monoclinic hafnium oxide, substitutional osmium impurity at the hafnium site, charge -1, spin 1/2, about C1 symmetry, nucleus: O with 3 Hf at 2.13 to 2.24 Å and 1 Os at 2.21 Å, 2.21 Å from the atom with the most spin / PBEsol on HSE06 geometries / isotropic ¹⁷O hyperfine constant A_iso -6.10 MHz / electron–nuclear dipolar coupling constant T for ¹⁷O (A∥ = A_iso + 2T) -2.45 MHz / quadrupolar coupling constant χ of oxygen-17 -2.53 MHz / net spin within the atom's Voronoi cell 0.018 electrons
β-Ga2O3 (C2/m), Fe on Ga's site next to Mg on Ga's site, charge +1, spin 3/2, on the Ga site with 6 O at a mean 2.00 Å and the Ga site with 6 O at a mean 2.00 Å, about C1 symmetry, nucleus: O with 1 Fe at 1.86 Å and 2 Ga at 1.89 to 1.91 Å, 1.86 Å from the atom with the most spin / r2SCAN on HSE06 geometries (remark: the ground state is unsure; in a test radical the isotropic part was over 25% off the all-electron value) / isotropic ¹⁷O hyperfine constant A_iso -7.34 MHz / electron–nuclear dipolar coupling constant T for ¹⁷O (A∥ = A_iso + 2T) -5.20 MHz
ordered Hf₀.₅Zr₀.₅O₂ (Pc, No. 7), substitutional lanthanum impurity at the zirconium site next to a substitutional tungsten impurity at the hafnium site, polar orthorhombic phase, Hf and Zr in alternate (001) planes, charge -1, spin 1, about C1 symmetry, nucleus: O with 1 W at 2.06 Å, 2 Zr at 2.14 to 2.25 Å and 1 Hf at 2.26 Å, 2.06 Å from the atom with the most spin / DD-PBE0 on HSE06 geometries / isotropic ¹⁷O hyperfine constant A_iso 0.29 MHz / electron–nuclear dipolar coupling constant T for ¹⁷O (A∥ = A_iso + 2T) 2.84 MHz / quadrupolar coupling constant χ of oxygen-17 -2.66 MHz / net spin within the atom's Voronoi cell 0.070 electrons
m-zirconia, substitutional ruthenium impurity at the zirconium site, charge +2, spin 1, about C1 symmetry, nucleus: O with 1 Ru at 1.84 Å and 2 Zr at 2.29 to 2.30 Å, 1.84 Å from the atom with the most spin / HSE (remark: the ground state is unsure) / isotropic ¹⁷O hyperfine constant A_iso -10.6 MHz / electron–nuclear dipolar coupling constant T for ¹⁷O (A∥ = A_iso + 2T) -12.3 MHz / quadrupolar coupling constant χ of oxygen-17 -5.66 MHz / η 0.23 / net spin within the atom's Voronoi cell 0.195 electrons / Ns↑ − Ns↓ in the atom's PAW sphere 0.004 electrons
anatase titanium dioxide, substitutional nitrogen impurity at the oxygen site next to a substitutional nitrogen impurity at the oxygen site, charge +1, spin 1/2, about Cs symmetry, nucleus: O with 3 Ti at 1.92 to 1.99 Å, 2.9 Å from the atom with the most spin, mean of 2 alike / HSE (remark: this charge is never the stable one) / isotropic ¹⁷O hyperfine constant A_iso -2.96 MHz / electron–nuclear dipolar coupling constant T for ¹⁷O (A∥ = A_iso + 2T) -2.58 MHz / quadrupolar coupling constant χ of oxygen-17 -1.14 MHz / η 0.64 / net spin within the atom's Voronoi cell 0.019 electrons / p-projected spin magnetization within the atom's PAW sphere 0.009 electrons
rocksalt magnesium oxide, substitutional titanium impurity at the magnesium site next to the oxygen vacancy, charge +1, spin 1/2, about C2v symmetry, nucleus: O with 1 Ti at 2.10 Å and 5 Mg at 2.11 to 2.13 Å, 2.1 Å from the atom with the most spin, mean of 2 alike / PBEsol on HSE06 geometries / isotropic ¹⁷O hyperfine constant A_iso -0.12 MHz / electron–nuclear dipolar coupling constant T for ¹⁷O (A∥ = A_iso + 2T) -6.15 MHz / quadrupolar coupling constant χ of oxygen-17 0.87 MHz / net spin within the atom's Voronoi cell 0.043 electrons
theta-alumina, interstitial hydrogen atom next to an interstitial hydrogen atom, charge +1, spin 1/2, about C1 symmetry, nucleus: O with 3 Al at 1.77 to 1.87 Å, 2.19 Å from the atom with the most spin / HSE (remark: this charge is never the stable one) / isotropic ¹⁷O hyperfine constant A_iso -40.5 MHz / electron–nuclear dipolar coupling constant T for ¹⁷O (A∥ = A_iso + 2T) -7.87 MHz / quadrupolar coupling constant χ of oxygen-17 2.95 MHz / η 0.11 / net spin within the atom's Voronoi cell 0.044 electrons / Ns↑ − Ns↓ in the atom's PAW sphere 0.005 electrons
cubic yttrium oxide (Ia-3, No. 206), substitutional germanium impurity at the yttrium site next to a substitutional silicon impurity at the yttrium site, charge +1, spin 1/2, on the Y site with 6 O at a mean 2.28 Å and the Y site with 6 O at a mean 2.28 Å, about C1 symmetry, nucleus: O with 3 Y at 2.17 to 2.24 Å, 2.59 Å from the atom with the most spin, the higher in isotropic coupling's size of 2 such / PBEsol on HSE06 geometries (remark: this charge is never the stable one) / isotropic ¹⁷O hyperfine constant A_iso -38.4 MHz / electron–nuclear dipolar coupling constant T for ¹⁷O (A∥ = A_iso + 2T) -10.8 MHz / quadrupolar coupling constant χ of oxygen-17 -2.19 MHz / net spin within the atom's Voronoi cell 0.087 electrons
hafnium silicate (I4₁/amd, No. 141), substitutional lanthanum impurity at the hafnium site next to a substitutional phosphorus impurity at the silicon site, charge +1, spin 1/2, about C2v symmetry, nucleus: O with 1 Si at 1.62 Å, 1 Hf at 2.20 Å and 1 La at 2.29 Å, 2.64 Å from the atom with the most spin, mean of 2 alike / DD-PBE0 on HSE06 geometries / isotropic ¹⁷O hyperfine constant A_iso -19.0 MHz / electron–nuclear dipolar coupling constant T for ¹⁷O (A∥ = A_iso + 2T) -28.2 MHz / quadrupolar coupling constant χ of oxygen-17 4.13 MHz / net spin within the atom's Voronoi cell 0.166 electrons
zircon-type ZrSiO₄, substitutional nitrogen impurity at the oxygen site, charge +2, spin 1/2, about C1 symmetry, nucleus: O with 1 N at 1.40 Å, 1 Si at 1.78 Å and 2 Zr at 2.45 to 2.53 Å, 1.4 Å from the atom with the most spin / DD-PBE0 on HSE06 geometries (remark: a lower, rearranged state exists) / isotropic ¹⁷O hyperfine constant A_iso -16.9 MHz / electron–nuclear dipolar coupling constant T for ¹⁷O (A∥ = A_iso + 2T) -15.2 MHz / quadrupolar coupling constant χ of oxygen-17 -12.8 MHz / net spin within the atom's Voronoi cell 0.073 electrons